Computed values

Q: What does PBEsol give for the (010) surface of Na2UO3 [C2/m] (15.3 Å film)?
A: The surface energy σ is 1.2 J/m².

Task: estimate the HSE06 result for the CrMo4 (110) surface [I4/m] (14.6-Å-thick slab) (remark: doubtful: it includes the strain energy of another functional's geometry).
Answer: surface energy σ 3.5 J/m²

Q: What does rigid-ion Morse (force field) give for the Mg2GeO4 (001) surface [Fddd] (10.8-Å-thick slab)?
A: The surface energy σ is 1.2 J/m².

Task: estimate the HSE06 result for the gamma-MnO2 (001) surface [C2/m] (6.0-Å-thick slab) (remark: not the ground state).
Answer: surface energy σ 0.9 J/m²

Q: What does HSE06 give for the (010) surface of K2TlBr3 [Immm] (6.5 Å film)?
A: The surface energy σ is 0.1 J/m².

Q: What does PBEsol give for the SnRhZrLi (110) surface [F-43m] (9.0-Å-thick slab)?
A: The surface energy σ is 1.8 J/m².

Q: What does HSE06 give for the (101) surface of Zn2SiO4 [I-42m] (12.1 Å film)?
A: The surface energy σ is 0.7 J/m².

Q: What does SOGGA give for the NbTi (110) surface [P4/mmm] (14.5-Å-thick slab)?
A: The surface energy σ is 2.3 J/m².

Q: What does HSE06 give for the ScGeTe (100) surface [P4/nmm] (17.2-Å-thick slab) (remark: doubtful: it includes the strain energy of another functional's geometry)?
A: The surface energy σ is 1.0 J/m².

Q: What does HSE06 give for the (10-11) surface of AlB2-type ScB2 [P6/mmm] (4.3 Å film) (remark: doubtful: it includes the strain energy of another functional's geometry)?
A: The surface energy σ is 2.6 J/m².

Q: What does LDA give for the Ni5Ge (010) surface [Cmmm] (5.2-Å-thick slab) (remark: doubtful: it includes the strain energy of another functional's geometry)?
A: The surface energy σ is 3.0 J/m².

Task: estimate the PET-MAD-S 1.6 (machine-learned potential) result for the (110) surface of TaWMoSi6 [I4mm] (9.1 Å film).
Answer: surface energy σ 2.3 J/m²